crystal, case, method, remark, nuclear quadrupole coupling constant C_Q of ¹⁷O [MHz]
a-In-Zn-O (cation ratio In:Zn = 1:1), "O atom (bonded to 4 In; 3.49 Å from the defect) at interstitial H (charge -1; as H on metal; nearest metals In at 1.8 Å, Zn at 2.3 Å, Zn at 2.6 Å, Zn at 2.7 Å and In at 3.2 Å)", HSE06 on r2SCAN geometries, "such values missed their lab check; a learned potential made the glass; usually not the lowest form at this charge; the sign means little, as η is near 1", 1.02